Computed values

[r2SCAN+rVV10] bct In(001) on top of monoclinic HfO2(11-1) (remark: this method failed a lab check: work of separation): work of separation = 0.604 J/m²
[r2SCAN+rVV10 with HSE06 band edges] Fm-3m BaF2(110) on Pnma YF3(010): valence offset (film less substrate) = -0.0632 eV, conduction offset (film less substrate) = -1.54 eV
[r2SCAN+rVV10] cubic LiCl(100) on top of cubic Mg3NF3(100): work of separation = 0.524 J/m², shortest distance across = 2.09 Å, interface dipole = 1.14 eV
[DD-r2SCANH] α-quartz SiO2 (P3221): excess of the least direct gap over the band gap by DD-r2SCANH = 0.31 eV
[r2SCAN+rVV10] tetragonal MgF2(110) on top of orthorhombic Zn2SnO4(001) [spinel (100)]: work of separation = 0.619 J/m², shortest distance across = 2.03 Å, interface dipole = 1.72 eV
[HSE06+SOC] In0.3125Ga0.6875As/Al0.1875Ga0.8125As0.4375Sb0.5625 on In0.375Al0.625As(001): electron barrier from the first layer into the second = 0.677 eV, hole barrier from the first layer into the second = -0.398 eV, theoretical first layer's gap = 0.719 eV, theoretical second layer's gap = 0.997 eV
[r2SCAN+rVV10 with HSE06 band edges] cubic GaSb(110)/cubic Li2Se(110): valence offset (film less substrate) = 2.41 eV, conduction offset (film less substrate) = -0.656 eV
[r²SCAN] W4K3O12 (Im-3m, cubic): strain at the best simple match to SrTiO3(111) that keeps its symmetry = 0.4 %